Calculated properties

- C54 TiSi2 (Fddd), -3.6% biaxial strain in the (001) plane: GGA-PBEsol density of states within about 0.2 eV of the Fermi level 0.364 states/eV per atom, energy relative to the unstrained cell 44.55 meV/atom, mean in-plane stress, positive in tension -15.77 GPa
- Heusler TiCo2Al: DFT-LDA volume 12 Å³ per atom
- zincblende ZnS: GW (G₀W₀@HSE06) computed smallest direct gap 3.899 eV [experiment: band gap 3.6 eV (sphalerite)]
- Ti2Ge3C5 (P3m1), on the lattice of Ti2Si3C5: HSE computed smallest direct gap 2.277 eV
- AlN (Fm-3m): GGA-PBEsol computed band gap 4.4 eV [experiment: AlN (hexagonal, P63mc): band gap 5.9 eV (293 K)]
- K2NaLiZn2O4 (#8): r2SCAN+rVV10 (remark: doubtful) hole mass (harmonic mean over directions) 1.337 m_e
- Mn2CoAl (#216): N12 (remark: doubtful) net moment 0.5 μB per atom [experiment: saturation moment per atom 0.487 μB (inverse Heusler, arc-melted)]
- Hg3ZnSe2STe (#8): HSE computed band gap 0.4 eV
- Cd4SSe3 (#160), under biaxial strain of -2% in the (0001) plane: HISS computed smallest direct gap 1.917 eV, energy relative to the unstrained cell 6.824 meV/atom, mean in-plane stress, positive in tension -2.000 GPa
- CsAgHfF6 (#149): HSE computed band gap 5.5 eV
- WV2C3 (#38): WC net moment 0.1 μB per atom
- VTiTaC3 (#5): r2SCAN+rVV10 volume 10 Å³ per atom
- HfAuCu (#129): HSE (remark: without LO-TO splitting) top optical phonon 193 cm⁻¹
- Sr2NiAl (R3m): r²SCAN density 3.326 g/cm³, mean distance to the nearest neighbour 2.862 Å, lattice constant a 4.233 Å, lattice constant c 25.18 Å, mean distance from the Ni site to its 3 nearest neighbours 2.444 Å
- InSi2 (R-3m): MACE-MPA-0 (machine-learned potential) energy of formation 0.3 eV per atom
- ScCd3AlO6 (#160), under an applied pressure of 8 GPa: GW (G₀W₀@PBEsol) computed smallest direct gap 1.879 eV